{"compound": "Co7AuIn4", "space_group": "P2/m", "method": "r2SCAN", "mean distance from the Co site to its first shell of neighbours [Å]": 2.815}